Simulation summary

Q: What does r2SCAN give for a Ca₃Ti₂O₇(111) slab [Cmcm]?
A: The specific surface energy is 1.18 J m-2.